Calculated properties

rev-vdW-DF2 gives Mo substitutional at the S site of freestanding single-layer 2H-WS2 (remark: not checked against measurements) an E_form (neutral, ref. bcc Mo and α-S) of 5.62 eV.